Compound; Space group; System; Functional; Remark; Surface formation energy [J/m^2]
(01-18)-oriented calcite-type GaBO3 surface; No. 167; -; r2SCAN; -; 1.15
(011)-oriented Ba2SrBi6Ta6O27 surface; No. 71; -; r2SCAN; -; 1.02
(011)-oriented Ti2Ni3Sb3 surface; No. 44; spin polarization neglected; r2SCAN; -; 1.44
Ba3GaSb3; Cmce; (100) surface; r²SCAN+rVV10; -; 0.42
(11-29)-oriented YOsIr surface; No. 166; -; r2SCAN; -; 2.27
(0001)-oriented HgSi2O4 surface; No. 166; -; r2SCAN; -; 0.51
(116)-oriented InBAs2 surface; No. 122; -; r²SCAN+rVV10; may be polar; 0.97
(010)-oriented In23MoAs8Te24 surface; No. 8; -; r²SCAN+rVV10; -; 0.49
Rh3In5GaTe; Fmm2; (011) surface; r2SCAN; -; 0.86
(311)-oriented ThWCoSi2 surface; No. 66; -; r2SCAN; -; 1.74
BaPbScTaO6; R3m; (02-21) surface; r2SCAN; perhaps lowered by a distortion; 1.25
(21-31)-oriented La3InO6 surface; No. 148; -; r2SCAN; -; 0.96
hexagonal Mn3Sn; P63/mmc; (11-20) surface; r2SCAN; -; 1.23
(021)-oriented Na11Zr24N36 surface; No. 8; -; r2SCAN; -; 1.59
(111)-oriented Mo6ZnP surface; No. 200; -; r2SCAN; -; 2.76
(100)-oriented Nb3O4N2 surface; No. 140; -; r2SCAN; perhaps lowered by a distortion; 0.45